DFT results

compound & space group & system & method & result \\
\hline
Tl$_2$AgI$_3$ & R$\bar{3}$ & - & r2SCAN+rVV10 & net magnetic moment μ 0.0 μB per atom \\
YInF$_6$ & P2$_1$/m & - & r2SCAN+rVV10 & net magnetic moment μ 0.0 μB per atom \\
LuTe2 & P-3m1 & - & r2SCAN+rVV10 & theoretical density 7.27 g/cm³; formation energy with respect to competing phases 204 meV/atom; E$_{coh}$ 4.29 eV atom⁻¹; density of states at the Fermi level 0.71 per eV per atom \\
ZrCu$_2$Zn & Fm$\bar{3}$m & (211) slab & r2SCAN & work function Φ 4.0 eV \\
DyBi3O6 & R-3 & - & r2SCAN & cell volume per atom 17 Å^3/atom \\
Cd2ZnTeO6 & P21/c & (001) surface & the study of adsorption in HSE06+D4 (starting from r2SCAN's structures) & energy of adsorption of hydrogen from D4-corrected HSE06 0.02 eV \\
Y-containing Σ = 5 (310) CSL boundary in Ir & - & - & PBE & grain-boundary energy γ$_{GB}$ -0.505 J/m2; ΔE$_{seg}$ -3.12 eV per solute; embrittling potency ΔE$_{emb}$ -0.041 eV per solute; weakest-bound solute segregation energy -3.12 eV \\
threefold vacancy beside Sr in HfO2, 6 nm on 3 nm of SiO2 & - & - & VASP (PBEsol, Makov-Payne) & E$_{binding}$ 1.79 eV; memory window width 3.15 V; base-10 logarithm of the retention time t$_{ret}$ in s 4.63; common logarithm of the time to erase in seconds -2.66 \\